r2SCAN+SOC run on TaPd2 [Immm], (010) surface, 7.7 Å film (remark: doubtful: it includes the strain energy of another functional's geometry) finished: surface energy = 2.61 J/m²